{"formula": "Ti3Te4Se2", "sg": "No. 156", "xc": "r2SCAN+rVV10", "average interband contribution to Im(ε) in the 800–2500 nm range": 21}
{"formula": "MgNi2Si2", "sg": "No. 139", "xc": "r2SCAN meta-GGA", "average interband contribution to Im(ε) in the 800–2500 nm range": 39}
{"formula": "Ta6Mo5Ir", "sg": "No. 71", "xc": "r2SCAN meta-GGA", "average interband contribution to Im(ε) in the 800–2500 nm range": 41}
{"formula": "In2Se (indium(I) selenide)", "sg": "No. 164", "xc": "r2SCAN+rVV10", "average interband contribution to Im(ε) in the 800–2500 nm range": 15}